Simulation summary

| crystal | symmetry | case | theory | remark | magnetic moment per atom [Bohr magnetons per atom] |
|---|---|---|---|---|---|
| Y$_3$MnO | P4/mbm | - | HSE06 | - | 0.8 |
| Mn$_4$CoPtNi$_4$ | P4/m | - | PBEsol | not the ground state | 1.6 |
| Ruddlesden–Popper Sr$_3$V$_2$O$_7$ | I4/mmm | +3.6% uniaxial strain parallel to [100] | r²SCAN | - | 0.2 |
| VPtS2Te2 | P2/m | - | rSCAN | - | 0.3 |